At the LDA level, OsSrF6 (R-3m, #166) (with the lattice vectors of BaOsF6) shows a magnetic moment per atom of 0.25 μB per atom.
According to PBEsol, Ni3Fe (P4/mmm, #123) (with the lattice vectors of FePt3) has a magnetic moment per atom of 0.15 μB per atom. When unstrained Ni3Fe (Cu3Au type, Pm-3m) is measured, the saturation moment per atom is 1.2 μB (ordered, approximate).
According to HSE06, Cr2VNb2N5 (P1) (P1 order) (remark: doubtful: the cells may be in different spin or electronic states, so their differences needn't come from the stated change) has a magnetic moment per atom of 0.50 μB per atom.
According to HSE06, MnMg3O4 (Cmmm, #65) (with the lattice vectors of Mg3CuO4) has a magnetic moment per atom of 0.62 μB per atom.
According to MS-PBEl, Mn4Fe7RhSi4 (P-43m) has a magnetic moment per atom of 0.81 μB per atom.
At the HSE06 level, MoTiZrO6 (Cm, #8) (with the lattice vectors of HfZrMoO6) shows a magnetic moment per atom of 0.22 μB per atom.
At the PBEsol level, Ni5Co (P4/mmm, #123) shows a magnetic moment per atom of 0.79 μB per atom.
According to PBEsol, a sheet of AmOCl has a magnetic moment per atom of 2.00 μB per atom.
According to rSCAN, Pd5Co (R32, #155) (at 6 GPa) has a magnetic moment per atom of 0.66 μB per atom.
According to HISS, U3O8 (Cmmm) (+1.5% biaxial strain in the (010) plane) has a magnetic moment per atom of 0.18 μB per atom.
At the N12 level, FeIr3 (Cmcm, #63) ((001) biaxial strain, ε = +2%) shows a magnetic moment per atom of 0.00 μB per atom.
According to r2SCAN, antiperovskite SnCr3N has a magnetic moment per atom of 0.00 μB per atom.